Calculated properties

the La5SnTe4(110) surface (space group I4/m, #87) (14.4 Å film) was studied in r2SCAN, where its mean nearest-neighbor separation equals 3.170 Å, its vertical distance between the film's topmost and bottommost nuclei equals 13.35 Å and its smallest interatomic separation equals 3.062 Å.
Within PBEsol, the (010) surface of V2Se3 (space group Cm) (10.3 Å film) is found to have a mean nearest-neighbor separation of 2.403 Å, a vertical distance between the film's topmost and bottommost nuclei of 9.122 Å and a smallest interatomic separation of 2.325 Å.
The (11-20) surface of SmPdP (space group P63/mmc) (6.2 Å film) was studied in PBEsol, where its mean nearest-neighbor separation equals 2.555 Å, its vertical distance between the film's topmost and bottommost nuclei equals 4.279 Å and its smallest interatomic separation equals 2.348 Å.
Within r2SCAN, the Tc2P3(100) surface (space group C2/m, #12) (5.1 Å film) is found to have a mean nearest-neighbor separation of 2.345 Å, a vertical distance between the film's topmost and bottommost nuclei of 3.561 Å and a smallest interatomic separation of 2.290 Å.
Within PBEsol, the (110) surface of Nb2Au3 (space group I4/mmm) (4.1 Å film) is found to have a mean nearest-neighbor separation of 2.744 Å, a vertical distance between the film's topmost and bottommost nuclei of 2.106 Å and a smallest interatomic separation of 2.694 Å.
the Cr2Rh2C(10-11) surface (space group R-3m, #166) (9.3 Å film) was studied in PBEsol, where its mean nearest-neighbor separation equals 2.173 Å, its vertical distance between the film's topmost and bottommost nuclei equals 8.431 Å and its smallest interatomic separation equals 1.917 Å.
The (110) surface of CsSnSb (space group C2/m) (8.4 Å film) was studied in r2SCAN, where its mean nearest-neighbor separation equals 3.203 Å, its vertical distance between the film's topmost and bottommost nuclei equals 7.036 Å and its smallest interatomic separation equals 2.774 Å.
Within r2SCAN, the (10-10) surface of RhTeS2 (space group R-3m) (10.2 Å film) is found to have a mean nearest-neighbor separation of 2.358 Å, a vertical distance between the film's topmost and bottommost nuclei of 9.184 Å and a smallest interatomic separation of 2.194 Å.
Within HSE06, the Ba2PdSe(11-20) surface (space group R-3m, #166) (6.8 Å film) is found to have a mean nearest-neighbor separation of 3.203 Å, a vertical distance between the film's topmost and bottommost nuclei of 4.497 Å and a smallest interatomic separation of 3.194 Å.
the MgHf2Pt4Zn(10-10) surface (space group R-3m, #166) (6.5 Å film) was studied in r2SCAN, where its mean nearest-neighbor separation equals 2.638 Å, its vertical distance between the film's topmost and bottommost nuclei equals 5.646 Å and its smallest interatomic separation equals 2.570 Å.
Within rVV10, a two-dimensional (2D) nanosheet of MnV2S6 (space group C2/m, #12) (2 layers) (remark: doubtful) is found to have a mean nearest-neighbor separation of 2.317 Å, a thickness between the outermost atoms of 8.963 Å and a mean spacing of neighbouring layers of 5.971 Å.
The (11-20) surface of ZrCuSn (space group P63mc) (8.8 Å film) was studied in r2SCAN, where its mean nearest-neighbor separation equals 2.651 Å, its vertical distance between the film's topmost and bottommost nuclei equals 7.068 Å and its smallest interatomic separation equals 2.566 Å.
Within r2SCAN, the Nb5VW4(101) surface (space group P4/mmm, #123) (12.5 Å film) is found to have a mean nearest-neighbor separation of 2.697 Å, a vertical distance between the film's topmost and bottommost nuclei of 11.63 Å and a smallest interatomic separation of 2.589 Å.
the Mg4RhCu(100) surface (space group I422, #97) (12.6 Å film) was studied in r2SCAN, where its mean nearest-neighbor separation equals 2.641 Å, its vertical distance between the film's topmost and bottommost nuclei equals 11.37 Å and its smallest interatomic separation equals 2.608 Å.
Within r2SCAN, the Ta2Mo(110) surface (space group I4/mmm, #139) (11.3 Å film) is found to have a mean nearest-neighbor separation of 2.717 Å, a vertical distance between the film's topmost and bottommost nuclei of 9.063 Å and a smallest interatomic separation of 2.663 Å.
the Y5PtS4(100) surface (space group I4/mmm, #139) (3.9 Å film) was studied in r2SCAN, where its mean nearest-neighbor separation equals 2.643 Å, its vertical distance between the film's topmost and bottommost nuclei equals 2.202 Å and its smallest interatomic separation equals 2.605 Å.